Zn3S2Se [No. 119], -1% biaxial strain in the (100) plane | PET-OMat-S (machine-learned potential) | energy relative to the unstrained cell 1.678 meV/atom | mean in-plane stress, positive in tension -1.283 GPa
BeCd4Se3Te2 [No. 44], on the lattice of BeZn4Se3Te2 | DFT-PBEsol (remark: doubtful) | mean electronic relative permittivity 8.071 | long-wavelength refractive index (mean over directions) 2.841
Ba2IrBiO6 [P-1] | optB86b-vdW | computed band gap 0.00 eV
In3Ga2P3Sb2 [No. 160] | PET-OMat-S+D3(BJ) (machine-learned potential) | elastic constant C44 17.94 GPa | Poisson's ratio (Hill average) 0.325 | Vickers hardness (empirical estimate) 3.195 GPa | longitudinal speed of sound in a polycrystal 3.995 km/s | transverse speed of sound in a polycrystal 2.036 km/s | elastic Debye temperature 227.3 K
CaMgAgGa [No. 216] | DFT (r2SCAN) | density of states within about 0.2 eV of the Fermi level 0.445 states/eV per atom | mean Fermi velocity 7.598 10⁵ m/s | Drude plasma energy (mean over directions) 5.777 eV | resistivity times mean free path, ρλ (mean over directions) 11.85 10⁻¹⁶ Ω m²
CdAl2GeN4 [I-42m] | DFT (r2SCAN) | lowest optical phonon at the zone centre (negative if imaginary) 159.5 cm⁻¹ | mean lattice thermal conductivity at 300 K 56.29 W/(m K) | lattice thermal conductivity across the c axis at 300 K 59.86 W/(m K) | mean lattice thermal conductivity at 300 K with a single isotope of each element 61.29 W/(m K)
HfSe2IBr [No. 5] | rVV10 | volume 30.5 Å³/atom
Cu2ZnPbO4 [No. 12] | PET-MAD-S 1.6 (machine-learned potential) (remark: without LO-TO splitting) | top optical phonon 630 cm-1